formula & symmetry & system & functional & result \\
\hline
trigonal Ti₃Rh₂Ni & P3̄m1 & - & DFT (PBEsol) & ΔEf -0.61 eV per atom \\
stannite-type SnHgCu₂Te₄ & - & +2.4% uniaxial strain parallel to [001] & r2SCAN meta-GGA & atomic volume 30.5 Å^3/atom \\
tetragonal ordered Zr₀.₈Ti₀.₂Mg & P4/mmm & biaxial ε∥ = -1%, (001) plane & r2SCAN meta-GGA & cell parameter a 3.446 Å; c-axis lattice parameter 17.76 Å; density 4.206 g/cm^3; average nearest-neighbor distance 3.001 Å; shortest center-to-vertex distance in the Ti coordination polyhedron 2.920 Å; longest Ti bond length in the first coordination shell 2.920 Å \\
monoclinic Pt₉Pd₃Sc₂Mg₂ & Cm & Cm ordering, 42% unlike pairs & optB88-vdW & average DOS within approximately ±0.4 eV of the Fermi level 0.776 states/eV per atom \\